Q: What does DD-r2SCANH give for triclinic C₆H₁₀Cl₄N₄Sn (P-1) (P = 4 GPa)?
A: The calculated lowest direct bandgap is 3.247 eV.

Task: estimate the DFT (r2SCAN) result for monoclinic NiVO₄ (P2/c) (P = 6 GPa).
Answer: maximum first-shell O–neighbour separation r_max 1.995 Å and relative change in volume ΔV/V0 -2.661 %

Q: What does DFT (PBEsol) give for D024 ZrPd3 (P63/mmc) (remark: without LO-TO splitting)?
A: The highest Γ-point phonon frequency is 219 1/cm.

Task: estimate the DFT (r2SCAN) result for orthorhombic CaRhSe₃ (Cmcm).
Answer: density of states within about 0.2 eV of the Fermi energy 0.504 states/eV per atom